At the HSE06-D3(BJ)//r²SCAN+rVV10 level, the reaction C(CH3)3* → H* + CH2C(CH3)2(g) (β-hydride elimination; the group's β H atom goes to a surface Sb atom that is bonded to its site) at two bonded surface atoms (Al-C(CH3)3 and bare Sb) on otherwise clean AlSb(110) surface (A = 1.61 nm² per surface cell) (remark: not checked against measurements; a lower path may exist) shows an activation energy of 1.83 eV and a ΔE‡_rev (adsorbed products) of 0.49 eV.

According to r²SCAN+rVV10, the reaction Zn-O + NH3 → Zn-NH2 + H-O of one molecule with one Zn-O bond in amorphous ZnSnO3 (at one 1.91 Å bond picked as typical, with the attacked Zn bonded to 4 O, and the leaving O to 2 Zn and 1 Sn at angles of 103° and 117° to the bond) (remark: barely checked against measurements; a learned potential made the glass; other bonds change too; probably about 0.2 eV too low, to judge by coupled cluster on molecules; the search is unsure in glasses with a metal; next to no barrier is left with zero-point energy) has a transition-state energy above the molecule's lowest state beside the bond of 0.10 eV.

At the r²SCAN+rVV10 level, the reaction O-Sn(iPr)(NMe2)2* + H2O → O-Sn(iPr)(NMe2)(OH)* + HNMe2 (co-reactant's ligand exchange; following O-H* + Sn(iPr)(NMe2)3 → O-Sn(iPr)(NMe2)2* + HNMe2; the grafted Sn is bonded to one O of the surface) on hydroxylated rutile SnO₂ (110) surface with terminal and bridging OH densities of 4.7 and 4.7 nm⁻² respectively (A = 1.29 nm² per surface cell) (remark: this method missed its lab check on barriers; a lower path may exist; sensitive to the slab's thickness) shows a forward reaction barrier from the adsorbed state of 0.38 eV and a transition-state energy relative to the separated reactants of -0.32 eV.

At the RPBE//r²SCAN+rVV10 level, the reaction SiH3(NSi2H6) → SiH3* + NSi2H6* (dissociative adsorption) on bare m-HfO₂(1̄11) (in-plane supercell area of 1.31 nm²) (remark: r2SCAN+rVV10 missed its lab check on barriers; a higher saddle may lie on the way) shows a barrier height ΔE‡ referenced to the adsorbed reactant state of 0.10 eV, a transition-state energy relative to the separated reactants of 0.36 eV, a reverse activation energy of 0.73 eV and an overall reaction barrier, taken as the largest uphill energy difference from any earlier to any later state of 0.36 eV.

According to HSE06-D3(BJ)//r²SCAN+rVV10, the reaction Si2H6(g) + Cl* → SiH3* + SiH3Cl(g) (exchange with a surface group; the two bonds swap partners) at a surface Ge atom on Cl-covered Ge(001)-2×1 (2.56 nm² cell) (remark: not checked against measurements) has a forward reaction barrier from the adsorbed state of 1.92 eV, a transition-state energy relative to the separated reactants of 1.62 eV, a ΔE‡_rev (adsorbed products) of 2.59 eV and an overall energy barrier including desorption (largest rise from any state to a later one) of 1.92 eV.

According to rev-vdW-DF2 on r²SCAN+rVV10 geometries, the reaction Si-OH + CH3OH → Si-OCH3 + H2O of one molecule with one Si-OH bond in amorphous SiO2 with one OH group to six Si (modelled as Si36O75H6) (mean over 3 typical bonds) (remark: barely checked against measurements; the glass is a bond-switching model; probably about 0.2 eV too low, to judge by coupled cluster on molecules; at some sites a higher saddle may lie on the way; at some sites it includes the molecule's move from another atom, where it may react more easily) has a transition-state energy above the molecule's lowest state beside the bond of 1.39 eV.

According to r²SCAN+rVV10, the etch step (*NH)(*O)2SiF + HF(g) + NH3(g) → (*O)2SiF2···*NH2 + NH3(g) (HF adding across the Si-N back bond, with NH3 as the proton's relay; NH in place of one of the site's O neighbours) on silanol-terminated alpha-cristobalite SiO₂ (101) surface, 4.9 OH nm⁻², all single silanols (surface area of 1.63 nm² per cell) (remark: this method missed its lab check on barriers; a higher saddle may lie on the way; the saddle covers only a later part of the step) has an intrinsic barrier from the adsorbed state of 0.53 eV, a transition-state energy relative to the separated reactants of -1.10 eV and an overall barrier including desorption (largest rise from any state to a later one) of 1.00 eV.

According to rev-vdW-DF2//r²SCAN+rVV10, the reaction SiH2Cl2 → SiH2Cl* + Cl* (dissociative adsorption) on bare Cu(100) (1.01 nm² cell) (remark: r2SCAN+rVV10 missed its lab check on barriers) has a forward reaction barrier from the adsorbed state of 0.22 eV, a transition-state energy relative to the separated reactants of -0.33 eV, a reverse activation energy of 0.74 eV and an energetic span of the reaction path (largest rise from any state to a later one) of 0.22 eV.

According to r²SCAN+rVV10, the reaction Fe(CO)5 → Fe(CO)4* + CO (neutral ligand's displacement) on β-Si₃N₄(0001) substrate with reactive-site densities of 6.0 NH₂/nm² and 6.0 NH/nm² (A = 1.50 nm² per surface cell) (remark: not checked against measurements) has a forward reaction barrier from the adsorbed state of 1.58 eV, a transition-state energy relative to the separated reactants of 1.14 eV, a ΔE‡_rev (adsorbed products) of 0.65 eV and an overall energy barrier including desorption (largest rise from any state to a later one) of 1.58 eV.

According to r²SCAN+rVV10, the reaction Si2H6(g) → SiH3* + SiH3* (dissociative adsorption; SiH3 goes to the Ga atom and SiH3 to the As atom) at a threefold atom at the trench's edge and the dimer atom that it bears (bare Ga and bare As) on GaAs(001)-β2(2×4), clean (A = 2.55 nm² per surface cell) (remark: this method missed its lab check on barriers) has a forward reaction barrier from the adsorbed state of 1.48 eV, a transition-state energy relative to the separated reactants of 0.89 eV, a reverse activation energy of 2.01 eV and an energetic span of the reaction path (largest rise from any state to a later one) of 1.48 eV.

At the HSE06-D3(BJ)//r²SCAN+rVV10 level, the reaction SiH4(g) + H* → SiH3* + H2(g) (exchange with a surface group; the molecule's Si atom gives one of its own H atoms to the leaving group, and takes the surface's) at a surface Sn atom next to Ge on H-passivated Ge(001)-(2×1) (A = 2.56 nm² per surface cell) (remark: not checked against measurements; a lower path may exist) shows a forward reaction barrier from the adsorbed state of 2.45 eV, a transition-state energy relative to the separated reactants of 2.15 eV, a ΔE‡_rev (adsorbed products) of 2.64 eV and an overall energy barrier including desorption (largest rise from any state to a later one) of 2.45 eV.

At the HSE06-D3(BJ)//r²SCAN+rVV10 level, the reaction Si3H8(g) → SiH(SiH3)2* + H* (dissociative adsorption; SiH(SiH3)2 goes to the Si adatom and H to the Si rest atom) at an adatom and the nearest rest atom (bare Si and bare Si) on clean Si(111) (2×2) reconstructed with adatoms (in-plane supercell area of 1.54 nm²) (remark: r2SCAN+rVV10 missed its lab check on barriers) shows a barrier height ΔE‡ referenced to the adsorbed reactant state of 0.57 eV, a transition-state energy relative to the separated reactants of -0.07 eV, a reverse activation energy of 2.41 eV and an overall reaction barrier, taken as the largest uphill energy difference from any earlier to any later state of 0.57 eV.

At the rev-vdW-DF2//r²SCAN+rVV10 level, the reaction OH* + H2S → SH* + H2O (surface group's replacement) on anatase TiO₂(001) with a terminal hydroxyl coverage of 4.7 OH/nm² (A = 1.28 nm² per surface cell) (remark: not checked against measurements) shows a forward reaction barrier from the adsorbed state of 0.82 eV, a transition-state energy relative to the separated reactants of 0.38 eV, a ΔE‡_rev (adsorbed products) of 0.23 eV and an overall energy barrier including desorption (largest rise from any state to a later one) of 1.04 eV.

According to HSE06-D3(BJ)//r²SCAN+rVV10, the reaction O-AlMeCl* + H2O → O-AlCl(OH)* + CH4 (co-reactant's ligand exchange; following O-H* + AlMe2Cl → O-AlMeCl* + CH4; the grafted Al is bonded to one O and one OH of the surface) on hydroxylated hexagonal La2O3(0001), with 10.0 OH per nm² (1.20 nm² cell) (remark: r2SCAN+rVV10 missed its lab check on barriers; a higher saddle may lie on the way; the barrier may be largely the molecule's release from another site; the saddle covers only a later part of the step) has a forward reaction barrier from the adsorbed state of 1.31 eV and a transition-state energy relative to the separated reactants of 0.45 eV.

According to r²SCAN+rVV10, the reaction O-H* + ZnEt2 → O-ZnEt* + C2H6 (first ligand exchange) on (1̄11) surface of monoclinic ZrO₂, hydroxylated with 4.5 bridging OH per nm² (in-plane supercell area of 1.33 nm²) (remark: this method missed its lab check on barriers; a higher saddle may lie on the way; a lower path may exist) has a barrier height ΔE‡ referenced to the adsorbed reactant state of 1.06 eV, a transition-state energy relative to the separated reactants of -0.48 eV, a ΔE‡_rev (adsorbed products → TS) of 1.11 eV and an overall energy barrier including desorption (largest rise from any state to a subsequent one) of 1.06 eV.

According to RPBE//r²SCAN+rVV10, the etch step SF4(g) → F (on 1 Zn) + SF3 (on 1 S and 1 Zn) (SF4 breaking its S-F bond) on clean zincblende ZnS(110) (surface area of 1.22 nm² per cell) (remark: not checked against measurements) has an intrinsic barrier from the adsorbed state of 1.31 eV, a transition-state energy relative to the separated reactants of 1.37 eV, a reverse activation energy of 0.71 eV and an effective barrier, defined as the largest rise from any state to a later state of 1.37 eV.

According to rev-vdW-DF2//r²SCAN+rVV10, the etch step CH3F(g) → CH3 (on 1 P) + F (on 1 In) (CH3F breaking its C-F bond) on InP(110) at zero adsorbate coverage (surface area of 1.47 nm² per cell) (remark: not checked against measurements) has an intrinsic barrier from the adsorbed state of 0.63 eV, a transition-state energy relative to the separated reactants of 0.27 eV and a reverse activation energy of 1.74 eV.

At the rev-vdW-DF2//r²SCAN+rVV10 level, the reaction H2O(g) + C2H5* → OH* + C2H6(g) (exchange with a surface group; the molecule's H atom bonds to the surface group's C atom, and the rest of the molecule stays on the surface) at a surface Ga atom on otherwise H-terminated GaN(0001) (0.75 ML H coverage, H on an adjacent Ga, 1.05 nm² surface cell) (remark: not checked against measurements) shows a forward reaction barrier from the adsorbed state of 0.89 eV, a transition-state energy relative to the separated reactants of -0.29 eV and a ΔE‡_rev (adsorbed products) of 0.60 eV.

According to rev-vdW-DF2//r²SCAN+rVV10, the reaction F* + H* → HF(g) (recombinative desorption) at two neighbouring top atoms (Ge-F and Ge-H) on otherwise H-terminated Si(111) (A = 1.15 nm² per surface cell) (remark: r2SCAN+rVV10 missed its lab check on barriers; a state with two lone dangling bonds may have a lower, spin-polarized form) has an activation energy of 1.61 eV, a ΔE‡_rev (adsorbed products) of 0.15 eV and an overall energy barrier including desorption (largest rise from any state to a later one) of 2.02 eV.